{"formula": "a-InGaZnO₄", "case": "O atom (bonded to 1 In, 2 Ga and 1 Zn; 2.85 Å from the defect) at interstitial H (charge +1; as a hydroxyl; nearest metals Zn at 2.3 Å, In at 2.5 Å, Zn at 2.6 Å, Ga at 2.6 Å and Zn at 2.8 Å)", "xc": "LAK on r2SCAN geometries", "remark": "such values missed their lab check; a learned potential made the glass", "NQCC C_Q for ¹⁷O [MHz]": -1.97}